Simulation summary

At the r²SCAN level, Sb2Ga3BP6 in Pmm2 shows a mean density of states in a window of roughly ±0.4 eV centred on EF of 0.127 states/eV per atom.

At the HSE level, BaIr2Cu in Cm shows a mean density of states in a window of roughly ±0.4 eV centred on EF of 0.644 states/eV per atom.

According to SOGGA, YTa3Al8 in R3m has a mean density of states in a window of roughly ±0.4 eV centred on EF of 0.477 states/eV per atom.

At the HSE level, BaZnAg2Ga in I4mm shows a mean density of states in a window of roughly ±0.4 eV centred on EF of 0.434 states/eV per atom, an ω_max(Γ) of the simulation cell of 159.0 cm-1 and a mixing enthalpy with respect to I4mm BaZn3Ga and I4mm BaAg3Ga of -3.400 meV atom⁻¹.

According to r²SCAN, ZrPdZn2 in Imm2 has a mean density of states in a window of roughly ±0.4 eV centred on EF of 0.410 states/eV per atom and an ω_max(Γ) of the simulation cell of 224.1 cm-1.

According to optPBE-vdW, ordered Cu4Sn0.5Si0.5 in P4/m (remark: doubtful) has a mean density of states in a window of roughly ±0.4 eV centred on EF of 0.271 states/eV per atom.

At the MGGAC level, Mg2NbO3 in Immm (on the lattice of Mg2VO3) shows a mean density of states in a window of roughly ±0.4 eV centred on EF of 0.332 states/eV per atom.

According to MS-B86bl, In7NSb6 in R3m has a mean density of states in a window of roughly ±0.4 eV centred on EF of 0.141 states/eV per atom.

According to HSE, Ca5Cd in P4/mmm has a mean density of states in a window of roughly ±0.4 eV centred on EF of 0.765 states/eV per atom and an ω_max(Γ) of the simulation cell of 165.2 cm-1.

At the optB88-vdW level, NbAgAu3 in Cm shows a mean density of states in a window of roughly ±0.4 eV centred on EF of 0.762 states/eV per atom.

According to DFT-LDA, La2CdO2 in Fmmm has a mean density of states in a window of roughly ±0.4 eV centred on EF of 0.579 states/eV per atom.

At the PBEsol+SOC level, NbVB4 in Pmmm (1 + 1 superlattice) shows a mean density of states in a window of roughly ±0.4 eV centred on EF of 0.418 states/eV per atom.

According to MGGAC, In4Ga2P3Bi3 in Pmm2 has a mean density of states in a window of roughly ±0.4 eV centred on EF of 0.055 states/eV per atom.

At the GGA-PBEsol level, ordered WGe0.25Si1.75 in P4mm shows a mean density of states in a window of roughly ±0.4 eV centred on EF of 0.144 states/eV per atom, an isotropic shear modulus μ (Hill approximation) of 192.8 GPa, an E_Hill of 450.8 GPa, a C11 of 486.7 GPa, a C12 of 69.11 GPa and a C13 of 100.7 GPa.

According to MS-B86bl, YLuCo2 in Pm has a mean density of states in a window of roughly ±0.4 eV centred on EF of 1.082 states/eV per atom.

At the GGA-PBEsol level, PdPt3As8 in R-3 (remark: doubtful) shows a mean density of states in a window of roughly ±0.4 eV centred on EF of 0.107 states/eV per atom.